crystal; space group; system; theory; remark; result
PbSe5Sn4 (100) surface; I4/mmm, no. 139; film thickness 8.6 Å; HSE06; -; computed minimum vertical band gap 1.352 eV
Nb; -; -; rev-vdW-DF2; doubtful; N(E) within ~0.4 eV of EF 1.389 states/eV per atom